First-principles data

DFT-r2SCAN run on TaMoN2 [No. 25] finished: density of states within about 0.4 eV of the Fermi level = 0.379 states/eV per atom